DFT results

Formula & Symmetry & Case & Theory & AMSET input static dielectric constant ε0 & Effective PO phonon energy ħω_PO [meV] \\
\hline
ZnCu2GeTeS3 & Cm, No. 8 & - & phonons at Γ and the response to a field (r2SCAN) & 12.2 & 33 \\
Zn2AgBO4 & I-42m, No. 121 & - & phonons at Γ and the response to a field (r2SCAN) & 10.3 & 62 \\
AgScSe2 & R-3m & temperature: 300, bands: hse06, carriers: holes, doping: 19 & phonons at Γ and the response to a field (r2SCAN) & 27.3 & 23 \\
InS & Pnnm, No. 58 & temperature: 300, bands: hse06, carriers: electrons, doping: 19 & phonons at Γ and the response to a field (r2SCAN) & 13.7 & 32 \\
CdTe2 & Pbca, No. 61 & temperature: 600, bands: hse06, carriers: holes, doping: 19 & phonons at Γ and the response to a field (r2SCAN+rVV10) & 20.4 & 14 \\
CuSbTe2 & P3m1, No. 156 & temperature: 300, bands: hse06, carriers: holes, doping: 19 & phonons at Γ and the response to a field (r2SCAN) & 264.0 & 14 \\
Bi4Au3Lu3 & I-43d, No. 220 & temperature: 300, bands: hse06, carriers: holes, doping: 19 & phonons at Γ and the response to a field (r2SCAN+rVV10) & 43.0 & 11 \\
ordered Hg0.125Cd0.875Te & F-43m, No. 216 & - & phonons at Γ and the response to a field (r2SCAN+rVV10) & 11.7 & 17 \\
CsSbTeO6 & Imma, No. 74 & temperature: 300, bands: hse06, carriers: electrons, doping: 19 & phonons at Γ and the response to a field (r2SCAN) & 10.3 & 45 \\
Sc2S3 & Fddd, No. 70 & - & phonons at Γ and the response to a field (r2SCAN) & 19.5 & 46 \\
Sn2PbTeSe2 & Pnma, No. 62 & temperature: 600, bands: hse06, carriers: electrons, doping: 19 & phonons at Γ and the response to a field (r2SCAN+rVV10) & 49.8 & 17 \\
BeCu2SiSe4 & I-42m, No. 121 & - & phonons at Γ and the response to a field (r2SCAN) & 9.8 & 48 \\
Te8S & C2, No. 5 & temperature: 600, bands: hse06, carriers: holes, doping: 19 & phonons at Γ and the response to a field (r2SCAN) & 21.7 & 11 \\
SnInAsSe & R3m, No. 160 & temperature: 300, bands: hse06, carriers: electrons, doping: 19 & phonons at Γ and the response to a field (r2SCAN+rVV10) & 12.2 & 24 \\
ordered Cd0.5Zn0.5Sb2 & P2_12_12_1, No. 19 & temperature: 600, bands: hse06, carriers: electrons, doping: 19 & phonons at Γ and the response to a field (r2SCAN) & 13.8 & 15 \\
ordered Cs0.5Na0.5SnSb & R3m, No. 160 & - & phonons at Γ and the response to a field (r2SCAN+rVV10) & 13.4 & 13 \\